According to PET-OMAD-S (machine-learned potential), ordered TiSi₀.₅Ge₀.₅ (Pmmm) has a K_0 of 128 GPa.
At the DFT-LDA level, rubidium tetrachlorozincate (I4/mmm) shows a K_0 of 30 GPa.
According to MACE-MPA-0 (machine-learned potential), YCuGa5 (P4/mmm) has a K_0 of 70 GPa.
At the hybrid DFT (HSE06) level, BaCdAl (I4/mmm) shows a K_0 of 17 GPa.
At the SevenNet-l3i5 (machine-learned potential) level, ordered Zn₀.₂₅Cd₀.₅Hg₀.₂₅S₀.₇₅Se₀.₂₅ (Pm) shows a K_0 of 52 GPa.
According to DFT (PBEsol), ordered Li₀.₅Na₀.₅Cl (I4̄2d) has a K_0 of 20 GPa.
At the DFT (r2SCAN) level, MnCr2Se4 (P-1) (remark: doubtful) shows a K_0 of 62 GPa.
According to PET-OMAD-S (machine-learned potential), LaPd2As2 (Fmmm) has a K_0 of 108 GPa.
At the MACE-MPA-0 (machine-learned potential) level, CuAg₂Sr (R3m) shows a K_0 of 39 GPa.
At the DFT (PBEsol) level, BiInAg₂Cl₆ (R3) shows a K_0 of 29 GPa.
According to HSE06+D3(BJ), ordered InTe₀.₂₅Se₀.₅S₀.₂₅ (Cm) has a K_0 of 31 GPa.
According to PET-OMAD-S+D3(BJ) (machine-learned potential), HfSnSi₂O₈ (P2/m) has a K_0 of 253 GPa.
At the MACE-MPA-0 (machine-learned potential) level, Mg2Zr2Cd (I4/mmm) shows a K_0 of 62 GPa.
At the DFT (PBEsol) level, Pd2PtAl3 (P4/mmm) shows a K_0 of 180 GPa.
According to DFT (PBEsol), Hg2Zn4Se3Te3 (P3m1) has a K_0 of 52 GPa.
According to Stillinger-Weber (force field), ordered HgTe₀.₇₅S₀.₂₅ (P4̄3m) has a K_0 of 47 GPa.
According to PET-OMat-S (machine-learned potential), Cu3BiTe4 (I4/mmm) has a K_0 of 62 GPa.
At the hybrid DFT (HSE06) level, Mg₅In (P4/mmm) shows a K_0 of 38 GPa.
At the MACE-MPA-0 (machine-learned potential) level, Ga₂ScMg (P4/mmm) shows a K_0 of 69 GPa.
At the SevenNet-l3i5 (machine-learned potential) level, VNbMnO₆ (P1) shows a K_0 of 31 GPa.
According to DFT (PBEsol), Hf3C2N (I4/mmm) (remark: doubtful: two programs disagree under PBEsol) has a K_0 of 262 GPa.
According to PET-OMAD-S (machine-learned potential), CaGeSi (Imma) has a K_0 of 60 GPa.
At the DFT-LDA level, Cs2PdH6 (Fm-3m) shows a K_0 of 16 GPa.
At the DFT (PBEsol) level, MoNb₄Ta (Cmmm) shows a K_0 of 199 GPa.